* SiH3SiH2SiH2 adsorbed on Si/Ti-terminated C54-TiSi2(131) (axes a < b < c): rev-vdW-DF2 (remark: a bond is so stretched that an adsorbate may be little more than its pieces) shortest bond from adsorbate Si to surface Si 2.49 Å, nearest surface Ti distance from adsorbate Si 2.57 Å, nearest surface Ti distance from adsorbate H 1.86 Å, maximum Si-H bond length within the adsorbate 1.70 Å, silicon–silicon bond length in the adsorbate 2.33 Å
* SiBr3 on Si-terminated h-MoSi2(10-11): rev-vdW-DF2 (remark: the surface itself rearranges) shortest bond from adsorbate Si to surface Si 2.36 Å, nearest surface Mo distance from adsorbate Br 2.80 Å, nearest surface Si distance from adsorbate Br 2.80 Å, maximum Br-Si bond length within the adsorbate 2.45 Å